Computed values

We ran r2SCAN on r2SCAN+rVV10 geometries on a surface Zn atom (bonded to 3 O; 1.0 Å below the adsorbate-free surface's top heavy atom) beside the adsorbed product of the step Hf(NEtMe)4 → Hf(NEtMe)3* + NEtMe* on pristine wurtzite ZnO(10-10) (0.75 nm⁻² coverage) (remark: the product may have lower forms) and found that its Zn Bader charge (ground state) is 1.22 e and its Bader charge on Zn in the core-hole state, including the charge of the hole is 1.78 e.
We ran r2SCAN on r2SCAN+rVV10 geometries on a surface Zn atom (bonded to 4 O; 2.6 Å below the adsorbate-free surface's top heavy atom) beside the adsorbed product of the step O-H* + O-Mg(C5H5)* → (O)2Mg* + CpH (earlier: MgCp2 binds at O-H and loses Cp as CpH) on amorphous InGaZnO4 with 6.9 OH per nm² (coverage 0.86 per nm²) (remark: one small patch, and a learned potential made the glass; the surface is metastable, as it has a lower form; the product may have lower forms) and found that its Zn Bader charge (ground state) is 1.30 e and its Bader charge on Zn in the core-hole state, including the charge of the hole is 1.89 e.